W2SSe3 in Pmm2, neutral S vacancy, 24-atom cell, from the pure elements
functional: PET-OMat-S+D3(BJ) (machine-learned potential)
formation energy: 3.81 eV

In7GaAs5Sb3 in Pm, no. 6, neutral As antisite on the Sb site (AsSb) (site 2 of 3), relative to the pure elements, supercell of 32 atoms
functional: r2SCAN
formation energy: -0.34 eV

Be2Hg5Te7 in Cm, no. 8, neutral Te vacancy defect (VTe) (site 1 of 7), relative to the pure elements, supercell of 42 atoms
functional: WC
remark: doubtful: it includes the strain energy of another functional's geometry
formation energy: 1.48 eV

NaCoNi2O6 in C2/m, no. 12, neutral O vacancy defect (VO) (site 2 of 2), relative to the pure elements, supercell of 30 atoms
functional: r2SCAN
formation energy: 2.51 eV

Rh3Pt5 in C2, neutral Pt vacancy (next to 6 Pt and 6 Rh), 32-atom cell, Pt-rich
functional: HSE06
remark: doubtful: it includes the strain energy of another functional's geometry
formation energy: 1.19 eV

In4PAs2Sb in P-42m, no. 111, neutral P vacancy defect (VP), relative to the pure elements, supercell of 32 atoms
functional: r2SCAN+SOC
remark: doubtful: it includes the strain energy of another functional's geometry
formation energy: 2.44 eV

CsNa2Bi in Pmmn, no. 59, neutral Cs vacancy defect (VCs), relative to the pure elements, supercell of 32 atoms
functional: r2SCAN+SOC
remark: doubtful: it includes the strain energy of another functional's geometry
formation energy: 1.53 eV

ScInCrF6 in C2, neutral F vacancy (site 3 of 3), 27-atom cell, from the pure elements
functional: r2SCAN
formation energy: 5.78 eV

Nb2Ga3Al3 in P-4m2, neutral Ga-on-Al antisite (next to 4 Al, 4 Ga and 4 Nb), 32-atom cell, from the pure elements
functional: r2SCAN
formation energy: 0.30 eV

Ge5Si11 in Cm, no. 8, neutral Ge vacancy defect (VGe) (site 4 of 5), 32-atom supercell, Ge-rich conditions
functional: SCAN
remark: doubtful: it includes the strain energy of another functional's geometry
formation energy: 3.15 eV

NiCu7 in P2/m, no. 10, neutral Cu vacancy defect (VCu) (site 2 of 5), 32-atom supercell, Ni-rich conditions
functional: SevenNet-l3i5 (machine-learned potential)
formation energy: 0.94 eV

Zn2BiSbO6 in R-3, no. 148, neutral Zn antisite on the Sb site (ZnSb), relative to the pure elements, supercell of 40 atoms
functional: PBEsol
formation energy: 3.85 eV

TiIr2In in P4/mmm, no. 123, neutral Ti vacancy defect (VTi), relative to the pure elements, supercell of 32 atoms
functional: HSE06
remark: doubtful: it includes the strain energy of another functional's geometry
formation energy: 4.10 eV

Mg3RhAl3Si2 in P31m, no. 157, neutral Mg antisite on the Al site (MgAl), relative to the pure elements, supercell of 54 atoms
functional: TM
remark: doubtful: it includes the strain energy of another functional's geometry
formation energy: 0.52 eV

YNi4Cu8 in C2/m, no. 12, neutral Ni antisite on the Cu site (NiCu) (14-fold site), relative to the pure elements, supercell of 26 atoms
functional: r2SCAN
formation energy: 0.04 eV

Sr2LuNbO6 in P21/c, no. 14, neutral Lu vacancy defect (VLu), relative to the pure elements, supercell of 40 atoms
functional: MS0
remark: doubtful: it includes the strain energy of another functional's geometry
formation energy: 12.82 eV

BeZnSn2As4 in I-42m, no. 121, neutral Zn vacancy defect (VZn), relative to the pure elements, supercell of 32 atoms
functional: PET-OMAD-S+D3(BJ) (machine-learned potential)
formation energy: 1.97 eV

ZrMnGa5 in P4/mmm, no. 123, neutral Mn vacancy defect (VMn), relative to the pure elements, supercell of 28 atoms
functional: MACE-MPA-0 (machine-learned potential)
formation energy: 0.12 eV

Ag2GeTe3 in Cm, no. 8, neutral Ag antisite on the Ge site (AgGe), relative to the pure elements, supercell of 30 atoms
functional: MS-PBEl
remark: doubtful: it includes the strain energy of another functional's geometry
formation energy: 0.49 eV

Si2CGe in Pm, no. 6, neutral Si vacancy defect (VSi) (site 3 of 8), relative to the pure elements, supercell of 32 atoms
functional: HSE06
remark: doubtful: it includes the strain energy of another functional's geometry
formation energy: 1.64 eV

CsCu2Cl2I in P21/m, no. 11, neutral I self-interstitial (I_{i}), relative to the pure elements, supercell of 24 atoms
functional: LDA
remark: doubtful: it includes the strain energy of another functional's geometry
formation energy: -0.21 eV

La2Pd3AuP4 in P-4m2, no. 115, neutral Au antisite on the Pd site (AuPd) (4-fold site), relative to the pure elements, supercell of 40 atoms
functional: vdW-DF3-opt2
remark: doubtful: it includes the strain energy of another functional's geometry
formation energy: 0.86 eV

Zr3Pd3Zn2Al in Amm2, no. 38, neutral Pd self-interstitial (Pd_{i}), relative to the pure elements, supercell of 27 atoms
functional: PET-OMAD-S (machine-learned potential)
formation energy: 1.22 eV

Ca3FeN3 in P63/m, no. 176, neutral Fe vacancy defect (VFe), relative to the pure elements, supercell of 28 atoms
functional: PET-OMat-S (machine-learned potential)
formation energy: 2.98 eV

Ba2PtInO6 in Fm-3m, neutral B interstitial, 30-atom cell, from the pure elements
functional: r2SCAN-L
remark: doubtful: it includes the strain energy of another functional's geometry
formation energy: -0.57 eV

Pd3CuO6 in Cmmm, no. 65, neutral Pd vacancy defect (VPd) (4-fold site), relative to the pure elements, supercell of 30 atoms
functional: PBEsol
formation energy: 3.41 eV

Ta2WMo in Fm-3m, neutral W-on-Ta antisite, 32-atom cell, from the pure elements
functional: r2SCAN
formation energy: 0.05 eV

CaIn2Ga2 in I4/mmm, no. 139, neutral In antisite on the Ga site (InGa), relative to the pure elements, supercell of 25 atoms
functional: r2SCAN+D3(BJ)-ATM
formation energy: 0.28 eV

FeCo3Si4 in R3, neutral Si-on-Fe antisite, 32-atom cell, from the pure elements
functional: LDA
remark: doubtful: it includes the strain energy of another functional's geometry
formation energy: 2.32 eV

K2BaCuN6O12 in Fmmm, no. 69, neutral K vacancy defect (VK), relative to the pure elements, supercell of 44 atoms
functional: PBEsol
formation energy: 3.03 eV

Ta2Sn3Se10 in P-3m1, no. 164, neutral Li interstitial (Li_{i}), relative to the pure elements, supercell of 45 atoms
functional: rVV10
formation energy: -1.57 eV

CsCaP in P4/nmm, no. 129, neutral P vacancy defect (VP), relative to the pure elements, supercell of 48 atoms
functional: r2SCAN
formation energy: 4.27 eV